DFT results

Calculations on Zn₄Ba₈N₄SbAs₂P in Cm, No. 8 with HSE yield an energy of mixing from Ba4Zn2N2AsP and Ba4Zn2N2SbAs in the Pm structure of 0.293 meV/atom.